formula; case; method; remark; relative change in interlayer spacing from the bulk value for cation layers 7 and 8 (layer 1 at the face with the higher vacuum level) [%]
freestanding (101)-oriented tetragonal ZrO2 (P42/nmc) thin film with a thickness of 8 cation layers; hkl in the 3.6 × 3.6 × 5.2 Å cell setting, O → 2 F substitution at a coverage of 4 per 45 Å² on each surface; r2SCAN+rVV10; "not checked against measurements; it may have no barrier to the lower form; only metastable"; 4.8